Crystal & Space group & Case & Method & Calculated smallest direct gap [eV] \\
\hline
orthorhombic CsPbBr3 & Pnma & +1.6% uniaxial strain along [010], other dimensions held & hybrid DFT (HSE06) & 3.831 \\